[GGA-PBEsol] SiO2(101) (α-cristobalite, 4.9 single silanols/nm²), band of the O-H stretch of weakly hydrogen-bonded OH bonded to Si (the lower in wavenumber of 2 such; one mode per cell) at the reacting site before the step Hf-O-H* + ZrCl4 → Hf-O-ZrCl3* + HCl (earlier: HfCl4 binds at O-H and loses Cl as HCl, then H2O replaces the grafted group's Cl with OH, releasing HCl (three times)), computational cell 1.6 nm² in area (remark: such values missed their lab check in r2SCAN+rVV10): vibrational frequency in the harmonic approximation = 3479 cm⁻¹
[rev-vdW-DF2] adsorbate-free Co(0001), band of the rock of CH3 bonded to C (mixed with the C-C stretch of CH3 bonded to C; one mode per cell) at the reacting site after the step EtSH → SEt* + H* (EtSH dissociates at a bond to H), computational cell 0.8 nm² in area (remark: such values missed their lab check in r2SCAN+rVV10; the product may have lower forms): vibrational frequency in the harmonic approximation = 940 cm⁻¹
[GGA-PBEsol] Si(111), with one OH on each top Si atom, band of the bend of OH bonded to Si (mixed with the motion of the slab's own bonds; 9 modes per cell), 1.2 nm² cell (remark: an idealized termination): intensity-weighted band center in the harmonic approximation = 919 cm⁻¹
[GGA-PBEsol] hydroxylated (0001) surface of α-Al2O3 at a bridging OH coverage of 15.3 nm⁻², band of the C-H stretch of CH bonded to two C (the lower in wavenumber of 2 such; 2 modes per cell) at the reacting site after the step O-H* + Hf(MeCp)2Me(OMe) → O-Hf(MeCp)2(OMe)* + CH4, computational cell 1.4 nm² in area (remark: such values missed their lab check in r2SCAN+rVV10; the product may have lower forms): intensity-weighted band center in the harmonic approximation = 3103 cm⁻¹